Formula & Symmetry & Theory & Lightness in the CIE L*a*b* color space & CIE 1976 a* coordinate & b* value & C*$_{ab}$ \\
\hline
Br2 Ir1 Th2 & R$\bar{3}$m & r²SCAN+rVV10 & 55 & 1 & -5 & 5 \\
Ba2 Ir1 O4 & I4/mmm & r²SCAN & 48 & -4 & 3 & 5 \\
ordered La$_{2}$Sn$_{0.5}$Si$_{0.5}$Te & P2/m & r²SCAN+rVV10 & 66 & -1 & -1 & 2 \\
La7 Rh5 & C2/m & r²SCAN & 77 & -1 & 2 & 2 \\
Ca2 Ir1 Ni1 Zn1 & Imm2 & r²SCAN & 74 & 2 & 1 & 2 \\
Sc4 Zn1 & I4/mmm & r²SCAN & 73 & 1 & 1 & 1 \\
Ge2 Sb1 Se3 Y6 & C2/m & r²SCAN+rVV10 & 65 & 2 & 1 & 2 \\
Au11 Sc3 & Immm & r²SCAN & 77 & 4 & 6 & 7 \\